DFT results

Compound & Case & Functional & Remark & Enthalpy at 298 K relative to the separated reactants [kJ/mol] \\
\hline
the product complex of the gas-phase ligand exchange Zr(N(CH3)2)4 + AlH3 → ZrH(N(CH3)2)3 + AlH2(N(CH3)2) & singlet & PBE0-D3(BJ)//ωB97X-D3(BJ) & not checked against measurements & -172.9 \\
reactant complex of the gas-phase oxidative addition Rh(EtCp) + SiHCl3 → RhH(SiCl3)(EtCp) & triplet & r²SCAN-D4//ωB97X-D3(BJ) & not checked against measurements & -97.5 \\
the reactant complex of the gas-phase ligand exchange IrH3F3 + AlH3 → IrH4F2 + AlH2F & quartet & PBE0-D3(BJ)//ωB97X-D3(BJ) & not checked against measurements; a species has a lower, rearranged form; strong spin-orbit coupling is left out; a species is a high-lying quartet, not what would really form & -269.0 \\
product complex of the gas-phase protolysis Sc(Me-amd)3 + CH3OH → Sc(Me-amd)2(CH3O) + HMe-amd & singlet; HMe-amd: N,N'-dimethylacetamidine, Me-amd: N,N'-dimethylacetamidinate & PBE0-D3(BJ)//ωB97X-D3(BJ) & not checked against measurements & -89.0 \\